Simulation summary

r²SCAN+rVV10 gives a Ni3IrGe4(10-1) slab (space group #6) (without spin polarization) a γ_surf of 1.83 J/m^2.

DFT (PBEsol) gives a LiCaCu2Al2(010) slab (space group #65) a γ_surf of 0.97 J/m^2.

r2SCAN meta-GGA predicts that a Cu3Si2AsSe4(100) slab (space group #8) has a γ_surf of 0.38 J/m^2.

r2SCAN meta-GGA predicts that a Ba3PbN(221) slab (space group #221) has a γ_surf of 0.41 J/m^2.

r2SCAN meta-GGA predicts that a CaAl2O4(010) slab (space group #14) has a γ_surf of 1.54 J/m^2.

r2SCAN meta-GGA gives a Zr3O3N2(023) slab (space group #36) a γ_surf of 1.29 J/m^2.

DFT (PBEsol) gives a HfAl2Ge(001) slab (space group #139) a γ_surf of 1.36 J/m^2.

r²SCAN+rVV10 predicts that a SrIr2As2(116) slab (space group #139) has a γ_surf of 0.98 J/m^2.